According to r2SCAN, a Ga atom (bonded to 4 O; 3.81 Å from the defect) at interstitial H (charge -1; as H on metal; nearest metals Zn at 1.7 Å, Ga at 1.7 Å, Zn at 3.1 Å, Ga at 3.2 Å and Zn at 3.2 Å) in amorphous Ga-Zn mixed oxide with a molar Ga-to-Zn ratio of 5:1 (remark: such values missed their lab check; a learned potential made the glass; usually not the lowest form at this charge; includes a lasting rearrangement of the glass) has a quadrupole coupling C_Q of ⁷¹Ga of 27.4 MHz and a field-gradient asymmetry η of 0.41.

According to r2SCAN, a Ga atom (bonded to 4 O; 3.65 Å from the defect) at interstitial H (charge +1; as a hydroxyl; nearest metals Ga at 2.4 Å, Ga at 2.5 Å, Ga at 3.0 Å, Ga at 3.3 Å and Ga at 3.4 Å) in amorphous Ga2O3 (remark: such values missed their lab check; a learned potential made the glass) has a quadrupole coupling C_Q of ⁷¹Ga of 20.7 MHz and a field-gradient asymmetry η of 0.57.

According to LAK on r²SCAN geometries, a Ga atom (neighbours O at 1.83, 1.86, 1.87 and 1.90 Å; nearest metal Zn at 3.16 Å; 2.92 Å from the defect) at interstitial H (charge +1; as a hydroxyl; nearest metals Ga at 2.4 Å, In at 2.6 Å, Zn at 2.7 Å, Zn at 2.7 Å and Ga at 2.9 Å) in a-InGaZnO₄ obtained at a quenching rate of 3 K ps⁻¹ (remark: such values missed their lab check; a learned potential made the glass) has a quadrupole coupling C_Q of ⁷¹Ga of 11.9 MHz and a field-gradient asymmetry η of 0.07.

At the r²SCAN with semicore states level, a Ga atom (bonded to 4 O at 1.83 to 1.95 Å) in amorphous 1:1:2 indium-gallium-zinc oxide (defect-free, melt-quenched sample 3) (remark: such values missed their lab check; a learned potential made the glass) shows a quadrupole coupling C_Q of ⁷¹Ga of -29.6 MHz.